Calculated properties

Task: estimate the HSE06 on r2SCAN geometries result for the 12 Ga atoms in amorphous multicomponent oxide with In, Ga and Zn cations in a mole ratio of 3:1:2 (pristine structure from quench run 3) (remark: such values missed their lab check; a learned potential made the glass).
Answer: mean size of the quadrupole coupling C_Q of ⁷¹Ga (over all) 13.0 MHz and mean size of the quadrupole coupling C_Q of ⁷¹Ga (over the 10 bonded to 4 O) 13.1 MHz

Q: What does r2SCAN+rVV10 give for Bi in place of Ba at the 180° domain wall on (100) in tetragonal BaTiO3 (with a and b clamped to SrTiO3, charge +1, defect at (0, 0, 0) of the non-polar parent's cell, one defect per 65 Å² of wall) (remark: not checked against measurements; the defect partly reverses its neighbours; uncorrected for its images' field, which can attract the wall)?
A: The binding energy to the wall (positive if they attract) is 0.000 eV and the size of its energy difference between the two domains is 0.000 eV.

Q: What does r2SCAN on r2SCAN+rVV10 geometries give for V_O at a (10-10) 180° domain wall in wurtzite ZnO (IDB* zigzag wall, q = 0, 101 Å² of wall per defect, wall kept planar as it moves) (remark: not checked against measurements)?
A: The barrier for the wall to step through the defect (easier direction) is 1.396 eV, the barrier for the wall to step through the defect (harder direction) is 1.425 eV, the highest overall climb for the wall to pass the defect (easier direction) is 1.568 eV, the highest overall climb for the wall to pass the defect (harder direction) is 1.568 eV and the barrier for the same area of wall without the defect is 1.477 eV.

Q: What does PBE0-D3(BJ)//ωB97X-D3(BJ) give for electron-induced heterolytic cleavage of an isolated CF2ICF2I molecule into CF2I⁺ and CF2I⁻ ions (parent molecule: tetrafluoro-1,2-diiodoethane) (remark: not checked against measurements)?
A: The thermochemical threshold energy at 0 K is 9.29 eV.

Task: estimate the HSE06 + Boltzmann transport with a constant mean free path result for hexagonal Zr5Sb3S (P63/mcm, No. 193) (r2SCAN-relaxed structure) (remark: the same calculation in r2SCAN missed its lab check; so anisotropic that a polycrystal's value can lie far from the mean).
Answer: apparent carrier density from the size of the mean Hall coefficient at 295 K 0.742 ×10²² cm⁻³ and Hall mobility at 295 K per nm of mean free path 3.32 cm²/(V s)

Q: What does PBEsol on HSE06 geometries give for a carbon atom occupying an oxygen lattice site in monoclinic ZrO2 (P21/c, No. 14) (charge -1, spin 1/2, on the O site with 4 Zr at a mean 2.21 Å, about C1 symmetry, nucleus: Zr with 6 O at 2.05 to 2.31 Å and 1 C at 2.28 Å, 2.28 Å from the atom with the most spin) (remark: this charge is never the stable one; the isotropic part is numerically unsure by about 3 MHz; the isotropic part lacks core polarization)?
A: The isotropic ⁹¹Zr hyperfine coupling a is -64.4 MHz.

Task: estimate the transition-state theory with Eckart tunneling on r2SCAN-D4//ωB97X-D3(BJ) result for the gas-phase ligand exchange Ir(acac)(CO)2 + SiH(CH3)3 → IrH(CO)2 + Si(CH3)3(OC(CH3)(CHC(CH3)(O))) (acac: acetylacetonate) (remark: not checked against measurements).
Answer: log10 of the rate constant in cm³ molecule⁻¹ s⁻¹ (100 °C, high-pressure limit) -29.7, log10 of the rate constant in cm³ molecule⁻¹ s⁻¹ (200 °C, high-pressure limit) -26.7, log10 of the rate constant in cm³ molecule⁻¹ s⁻¹ (300 °C, high-pressure limit) -24.7 and log10 of the rate constant in cm³ molecule⁻¹ s⁻¹ (400 °C, high-pressure limit) -23.3

Q: What does r2SCAN+rVV10 give for cerium-doped tetragonal-phase ZrO2 (P42/nmc), doping level 12.5% of cation sites (epitaxial constraint: polar phase (001), biaxial strain +2%, orientation of lowest energy for this phase, 1 SQS, Zr28Ce4O64) (remark: the tetragonal cell is distorted, and is tetragonal only on average)?
A: The effective coordination number of Ce is 6.6, the mean bond length of Ce is 2.266 Å, the effective coordination number of Zr is 6.4, the mean bond length of Zr is 2.140 Å, the effective coordination number of O is 3.3 and the mean bond length of O is 2.154 Å.

Q: What does ωB97M-V/SMD//B3LYP-D4 give for the breaking of the Si-O bond in a cluster model of SiO2, Si(OSiH3)2(OH)-OSiH3, by H3PO4 with H3O⁺ participation in the aqueous phase (explicit solvation by 3 extra waters, 1 molar etchant in preassociated form, associative channel) (remark: this method missed its lab check)?
A: The gas-phase electronic part of the Gibbs energy barrier at 25 °C is -45.6 kJ/mol, the continuum solvation part of the Gibbs energy barrier at 25 °C is 40.8 kJ/mol, the zero-point part of the Gibbs energy barrier at 25 °C is 7.9 kJ/mol, the thermal enthalpy part of the Gibbs energy barrier at 25 °C is -5.6 kJ/mol and the entropic (-TΔS) part of the Gibbs energy barrier at 25 °C is 73.1 kJ/mol.

Q: What does rev-vdW-DF2 give for AlBr adsorbed on Mo(110) (remark: this method missed its lab check; some starts fell apart, so it may be short-lived)?
A: The adsorption energy (negative if bound) is -2.73 eV and the formation energy (against Al(s), HBr(g) and H2(g)) is -2.35 eV.

Task: estimate the r2SCAN-D4/SMD//B3LYP-D4 result for Ge–O scission in SiGe oxide by F⁻(aq) (cluster model: Ge(OH)2F-OSiH3) (3 extra explicit H2O, [etchant] = 1 M, associative pathway) (remark: this method missed its lab check).
Answer: Gibbs energy of the reactant complex relative to the separated reactants (25 °C) 1.6 kJ/mol, Gibbs energy of the first transition state relative to the separated reactants (Ge-F forms, 25 °C) 13.6 kJ/mol, Gibbs energy of the first intermediate relative to the separated reactants (adduct, 25 °C) -30.2 kJ/mol, Gibbs energy of the second transition state relative to the separated reactants (Ge-O forms, 25 °C) -6.1 kJ/mol, Gibbs energy of the second intermediate relative to the separated reactants (adduct, 25 °C) -13.2 kJ/mol and Gibbs energy of the third transition state relative to the separated reactants (2 H transfers, 25 °C) 12.0 kJ/mol

Task: estimate the a mean-field microkinetic model on RPBE//rev-vdW-DF2 (worse than guessing on published processes) result for thermal Ni2Si ALD with the precursor Ni(PF3)4 followed by the co-reactant SiH3N(CH3)2 on nickel-terminated δ-phase Ni2Si(100) (lattice constants b < a < c) (doses: 10 Pa for 2 s then 100 Pa for 10 s, with 5 s purges) (remark: this model missed its lab check; growth from the precursor alone may be false; saturation is unsure, as dense layers rebuild the surface; no growth of Ni2Si; that may be false, as this functional puts deposition too far uphill).
Answer: net Ni growth per cycle (400 °C) 0.00 atoms/nm² and net Si growth per cycle (400 °C) 0.00 atoms/nm²

Q: What does HSE06 on r2SCAN geometries give for an O atom (bonded to 2 In and 1 Ga; 3.37 Å from the defect) at an O vacancy holding one H (charge -1; as H on metal; the missing O was bonded to 2 In and 1 Zn; nearest metals In at 1.4 Å, In at 2.4 Å, Zn at 2.6 Å, Ga at 3.1 Å and In at 3.7 Å) in low-density amorphous structure of InGaZnO4 at 4.75 grams per cubic centimetre (remark: such values missed their lab check; a learned potential made the glass; metals trap two of the electrons, and in HSE06 such forms are almost never as stable as charge +1)?
A: The quadrupole coupling C_Q of ¹⁷O is 5.30 MHz.

Q: What does DD-RSH-CAM give for interstitial P in In3AlAs4 (P-43m) (an ordered alloy) (remark: a lower state may be missing; spin-orbit coupling matters here, and is left out; this method missed its lab check)?
A: The transition level above valence band (+1/0) is 0.87 eV and the transition level below conduction band (+1/0) is 0.29 eV.

Task: estimate the rev-vdW-DF2//PBE0-D3(BJ) result for the gas-phase reaction Al(N(CH3)2)2I → Al(N(CH3)2)I + N(CH3)2 (remark: not checked against measurements).
Answer: reaction enthalpy at 298 K 344.1 kJ/mol

Task: estimate the DFT-r2SCAN result for a phosphorus atom occupying a nitrogen lattice site neighboring a phosphorus atom occupying a nitrogen lattice site in GaN (charge 0, atom: Ga with 2 N at 1.91 to 1.92 Å and 2 P at 2.20 Å, 2.2 Å from the defect).
Answer: Bader charge of Ga (ground state) 1.24 e and change in the Bader charge of Ga (from the perfect crystal) -0.37 e

Q: What does B2GP-PLYP-D3(BJ)//ωB97X-D3(BJ) give for the gas-phase dissociative electron attachment e⁻ + W(CO)4(NCMe) → W(CO)4⁻ + MeCN (NCMe: acetonitrile) (remark: not checked against measurements)?
A: The thermochemical threshold energy at 0 K is -0.26 eV.

Task: estimate the DFT-HSE06 result for a molybdenum interstitial in monoclinic HfO2 (P21/c, No. 14) (charge -3, spin 1/2, about C1 symmetry, nucleus: Hf with 7 O at 2.10 to 2.28 Å and 1 Mo at 2.55 Å, 2.55 Å from the atom with the most spin) (remark: hardly checked against measurements for such a metal; this charge is never the stable one; the orbital term is left out, and may be large; the isotropic part lacks core polarization).
Answer: principal ¹⁷⁷Hf hyperfine value (smallest in size) 31.4 MHz, principal ¹⁷⁷Hf hyperfine value (middle in size) 38.1 MHz and principal ¹⁷⁷Hf hyperfine value (largest in size) 53.6 MHz

Q: What does r2SCAN molecular dynamics give for the recoil ejection of F from the surface of F-modified TiN(100) (1.4 F nm⁻² added to the bare surface) (0.71 nm² slab at 0 K, outermost F with 1 bond to substrate Ti, launched at 6.416 eV along the outward normal, single run) (remark: the fragment may still share charge with the slab where its flight was stopped)?
A: The gain in potential energy (at 6.9 fs) is 1.17 eV, the gain in potential energy (at 14.78 fs) is 2.50 eV, the gain in potential energy (at 22.28 fs) is 3.31 eV, the gain in potential energy (at 32.41 fs) is 3.93 eV and the gain in potential energy (at 43.48 fs) is 4.14 eV.

Task: estimate the ωB97M-V//ωB97X-D3(BJ) result for the gas-phase reaction TiCl4 + C6H5OH → Ti(OC6H5)Cl3 + HCl (second reactant: a molecular model of a phenolic hydroxyl; surface modeled: an oxidised carbon mask, or a resist) (remark: not checked against measurements).
Answer: activation enthalpy at 298 K (from separated reactants, singlet path) 32.5 kJ/mol

Q: What does transition-state theory on r2SCAN+rVV10 give for the reaction aniline → C6H6N* + H* (by C-H scission) on bare Cu(111) (0.88 nm² cell, gas at 10 Pa) (remark: this method missed its lab check on sticking probabilities; with estimated vibrations)?
A: The log10 of the prefactor of the reaction from the adsorbed state in s⁻¹ (250 °C) is 12.7 and the log10 of the rate constant of the reaction from the adsorbed state in s⁻¹ (250 °C) is -0.1.

Q: What does transition-state theory on PBEsol with r2SCAN+rVV10's prefactor give for a Ru adatom on Ta(100) (remark: the same calculation in r2SCAN+rVV10 missed its lab check on barriers; the prefactor is assumed, and may be tenfold off)?
A: The rate per path of exchange with a surface atom (25 °C) is 1.6e-25 s⁻¹, the rate per path of exchange with a surface atom (100 °C) is 4.9e-18 s⁻¹, the rate per path of exchange with a surface atom (250 °C) is 1.7e-09 s⁻¹ and the rate per path of exchange with a surface atom (400 °C) is 9.5e-05 s⁻¹.

Task: estimate the rev-vdW-DF2//r2SCAN+rVV10 result for H2 adsorbed on a full inhibitor layer of hexamethyldisilazane (bound by SiMe3(NHSiMe3) + H* → SiC3H9* + SiC3H11N; 2.7 per nm²) on a-Al2O3 with a surface OH coverage of 7.2 per nm² (A = 1.11 nm² per cell) (remark: r2SCAN+rVV10 missed its lab check on layers' densities and losses; one patch of a glass that a learned potential made; the slab has a lower form).
Answer: molecular adsorption energy (negative if bound) -0.05 eV

Task: estimate the r2SCAN+rVV10//rev-vdW-DF2 result for RuO(tmm) adsorbed on Ru(10-15) (tmm: trimethylenemethane) (remark: the same calculation in rev-vdW-DF2 missed its lab check).
Answer: formation energy (against Ru(s), CH4(g), H2O(g) and H2(g)) 1.74 eV